DFT results

Ag2BaZn (R-3m) was studied in r²SCAN, where its basal-plane ρe-ph at 300 K equals 17.43 μΩ·cm, its phonon-limited resistivity along the c axis at 300 K equals 60.34 μΩ·cm, its electron-phonon coupling constant λ equals 0.497 and its electron mean free path (EMFP) at 300 K equals 7.054 nm.
Within r²SCAN, Cd4S3Se (I4/mmm) is found to have a density of 6.188 g cm⁻³, an average nearest-neighbor distance of 2.727 Å, an a of 5.517 Å, a c-axis lattice parameter of 11.02 Å and an average distance from the Cd site to its 6 nearest neighbors of 2.757 Å.